Simulation summary

crystal, space group, system, theory, remark, result
amorphous InZnO_x (In/Zn = 1/2), -, "O atom (bonded to 2 In and 2 Zn at 1.97 to 2.34 Å), defect-free, quenched sample 7", HSE06 on r2SCAN geometries, "such values missed their lab check; a learned potential made the glass; the sign means little, as η is near 1", ¹⁷O quadrupole coupling constant (C_Q) 2.25 MHz
the gas-phase oxidative addition Ir(hfac)(CO)2 + HCl → IrH(hfac)Cl(CO)2, -, hfac: hexafluoroacetylacetonate, ωB97X-D3(BJ), -, Hirshfeld atomic charge q(Ir) in the product 0.25 e
(111) face of bare platinum, -, "ordered monolayer of the amine C8H19N (R-NH2 → RNH2*, R = octyl), 5 molecules per nm², 1 per cell", r2SCAN+rVV10 on rev-vdW-DF2 geometries, this kind of calculation missed its lab check; such changes were mostly too negative, work function shift ΔΦ on coating -3.77 eV
cubic Y2O3, -, "Co_Y, charge +2, spin 3, on the Y site with 6 O at a mean 2.28 Å, about C1 symmetry, nucleus: Co with 4 O at 1.83 to 1.85 Å, part of the defect and with the most spin", DD-PBE0 on HSE06 geometries, "not checked against measurements; a lower, rearranged state exists; the sign means little, as η is near 1", quadrupolar coupling constant CQ of ⁵⁹Co 39.3 MHz
NH2NH on Ir(211) with 1.6 preadsorbed MeCp ligands per nm², -, 1.82 nm² cell, rev-vdW-DF2, -, q_ads (Bader) -0.16 e; Δφ on adsorption -0.25 eV; maximum harmonic vibrational wavenumber of the adsorbate 3373 cm⁻¹
"near-interfacial V_O defect containing 2 added H atoms, a-HfO2 on a-SiO2", -, 5.5 Å into the amorphous HfO2 from interface 1, DFT-r2SCAN, one site in one model; a lower structure may be missing; not checked against measurements, "total energy gain from adding 2 free H atoms, charge state +2 throughout 5.71 eV; total detachment energy of 2 H to free atoms, Fermi level at midgap of amorphous HfO2 5.71 eV"
amorphous Ga-Zn oxide (Ga:Zn = 1:5), -, "O atom (bonded to 4 Zn; 3.71 Å from the defect) at interstitial H (charge +1; as a hydroxyl; nearest metals Zn at 2.5 Å, Zn at 2.6 Å, Zn at 2.6 Å, Zn at 2.7 Å and Zn at 2.7 Å)", LAK on r2SCAN geometries, "such values missed their lab check; a learned potential made the glass; includes a lasting rearrangement of the glass; the sign means little, as η is near 1", ¹⁷O quadrupole coupling constant (C_Q) 1.38 MHz
cubic Sc2O3, "Ia-3, #206", "K_Sc, on the 8a site with 6 O neighbours at a mean 2.12 Å, with the pure elements as reservoirs", DFT-HSE06, a hybrid suits this metal reservoir poorly; not checked against measurements, "E_f(q = -2, EF = E_VBM) 13.46 eV"
a shorted capacitor of tetragonal (P4mm) PbTiO3 (001) between SrO-ended SrRuO3(001) electrodes, -, "17 cation planes thick, ending in TiO2, cubic perovskite SrRuO3 strained to fit the film, abrupt single-domain model, with Nb in place of all the outermost cations at its top interface, polarized away from the top interface, reached by spontaneous reversal from the opposite polarity", spin-polarized r2SCAN+rVV10 on geometries relaxed without spin, "the same calculation in HSE06 missed its lab check; sensitive to the k-mesh; carriers spilled into the film in r2SCAN+rVV10, so barriers and fields reflect a pinned band edge, not the interface; electrons in the film probably pin an interface's barrier", electron barrier Φe at the interface with negative bound polarization charge 0.28 eV; electron injection barrier at the electrode to which the polarization points -0.30 eV; p-type SBH (polarization away from the interface) 1.72 eV; φBp at the interface where P points from the film into the electrode 2.30 eV
MgF2(110), -, "ligand transfer F* + AlCl(CH3)2 → Cl* + AlF(CH3)2, which hands Cl to a top Mg atom (originally bonded to 5 F), 1.58 nm² cell", RPBE//r2SCAN+rVV10, not checked against measurements; the ligand ends on another atom, reaction energy at infinite separation of both reactants and products 0.32 eV
argutite (GeO2), -, Ru_Ge, DFT-r2SCAN, this charge state isn't settled, "nearest-neighbor Ru-O distance (charge state +1) 1.93 Å; Ru off-site displacement, q = +1 0.00 Å"
AlN(0001) with 0.75 F per top-layer Al atom, -, "Al atom (bonded to 2 C and Cl, and to F of the surface) of intact adsorbed AlMe2Cl, coverage 1.00 per nm²", r2SCAN ΔSCF on r2SCAN+rVV10 geometries, "its lab check passed, but had no case like this; the slab has an unscreened polarization field; the slab's own field lowers the top's lines by roughly 0.55 eV against the substrate's; its calibration, in a metal, may not carry over; at best metastable, as a reacted form is lower; a bond of the surface opens", "Al 2p3/2 BE (vs. E_vac of the adsorbate-free surface, one-point calibration to experiment) 81.17 eV"
gaseous NbCl4(OiPr), -, name: tetrachloro(isopropoxo)niobium, B2GP-PLYP-D3(BJ)//ωB97X-D3(BJ), not checked against measurements, vertical ionisation energy (VIE) 10.41 eV; EA_vert 1.57 eV; adiabatic electron affinity EA_ad 2.58 eV; anion VDE 2.82 eV
2×1 Si(001) surface (clean except at the reaction site), -, "band of the symmetric Si-H stretch of SiH2 bonded to two Ge (one mode per cell) at the reacting site before the step SiH2* → SiH* + H* (bridging neighbouring atoms of two dimers in one row (Ge and Ge)), 2.4 nm² cell", rev-vdW-DF2, -, wave number (harmonic) 2080 cm⁻¹
clean (110) surface of molybdenum, -, "band of the Mo-C stretch of C bonded to three Mo, O and W (mixed with the skeletal bend at C bonded to O and W; skeletal bend at W bonded to five C and four Mo; the higher in wavenumber of 2 such; one mode per cell) at the reacting site after the step W(CO)6 → W(CO)5* + CO*, 1.1 nm² cell", rev-vdW-DF2, such values missed their lab check in r2SCAN+rVV10; the product may have lower forms, wave number (harmonic) 444 cm⁻¹
corundum (Al2O3), -, "Ni_i, net spin 2 μB at charge +2 and 1 μB at charge +1", DD-r2SCAN, such values missed their lab check, "vertical luminescence energy for conduction-band electron capture, initial defect charge +2 2.53 eV; vertical absorption energy for exciting an electron from the defect at charge +1 to the conduction band 5.71 eV; vertical PL energy, valence band hole captured by the defect at q = +1 4.44 eV; optical ionization energy (vertical) for hole detrapping from charge +2 7.62 eV"
WN, "Pm-3m, #221", "V_N–B complex, B next to 6 W", DFT-r2SCAN, "rough, from a coarse k-mesh", Ω_rel 5.1 Å^3
(2×1)-reconstructed bare diamond(100) surface with unbuckled dimers, -, "C atom (bonded to H and 2 C, and to C of the surface; one of 3 alike) of intact adsorbed pyridine, coverage 0.99 per nm²", r2SCAN+rVV10, -, bonded C–H distance 1.09 Å; d_min(C–C) 1.50 Å; d_max(C–C) 1.57 Å; distance from C to the surface C atom it is bonded to 1.55 Å; height above the topmost non-hydrogen atom of the adsorbate-free surface 1.5 Å
ordered Hf0.5Zr0.5O2, "Pc, #7", "Si_Hf–W_Hf complex, polar orthorhombic phase, Hf and Zr in alternate (001) planes, charge -1, spin 3/2, about C1 symmetry, nucleus: O with 1 Zr at 2.09 Å, 1 W at 2.13 Å and 1 Hf at 2.14 Å, 2.13 Å from the atom with the most spin", r2SCAN on HSE06 geometries, in a test radical the isotropic part was over 25% off the all-electron value, isotropic hyperfine interaction with the oxygen-17 nucleus -2.12 MHz; anisotropic ¹⁷O hyperfine coupling constant b (A∥ = a + 2b) 1.51 MHz
Ru, "P6_3/mmc, #194", "gallium atoms randomly occupying ruthenium lattice sites, 12.0 per 100 lattice sites", DFT-PBEsol, -, "root-mean-square displacement of atoms from their ideal lattice positions 0.05 Å; largest principal strain against the equal-volume perfect lattice in any cell, good to 2 points 0.7 %"
reaction Si2H6* → 2 SiH3* on Ru/Si-terminated CsCl-type RuSi(110) precovered with 2.1 tmm per nm², -, "0.97 nm² cell, tmm: trimethylenemethane", RPBE//rev-vdW-DF2, an adsorbate has partly split; it may split as it lands, activation energy from the adsorbed reactant 0.87 eV
monoclinic HfO2, -, "Nb_Hf–H_i complex, net spin 1 μB at charge -1 and 2 μB at charge -2, in a metastable form at charge -1", DD-r2SCAN, the pair isn't bound at some charges; such values missed their lab check, "vertical luminescence energy for conduction-band electron capture, initial defect charge -1 0.48 eV; vertical absorption energy for exciting an electron from the defect at charge -2 to the conduction band 2.51 eV"
NbAl3, I4/mmm, Cd on Nb's site, RPBE on r2SCAN geometries, not checked against measurements, dissolution energy of Cd with elemental bulk Cd and Nb as reference states 3.37 eV
gaseous Zr(OiPr)2, -, name: diisopropoxozirconium, G0W0@ωB97X-D3(BJ)//ωB97X-D3(BJ), not checked against measurements; a ground state's spin is unsure; spin-contaminated, "EB of occupied level 1 (numbered from the HOMO, degenerate levels grouped) 5.8 eV; EB of occupied level 2 (numbered from the HOMO, degenerate levels grouped) 10.6 eV; EB of occupied level 3 (numbered from the HOMO, degenerate levels grouped) 10.8 eV; EB of occupied level 4 (numbered from the HOMO, degenerate levels grouped) 12.9 eV; EB of occupied level 5 (numbered from the HOMO, degenerate levels grouped) 13.2 eV; EB of occupied level 6 (numbered from the HOMO, degenerate levels grouped) 13.7 eV"